With r2SCAN0, we obtain for SrCaAl$_{4}$O$_{8}$ [F$\bar{4}$3m] a calculated direct gap E$_{g}$,dir of 6.949 eV.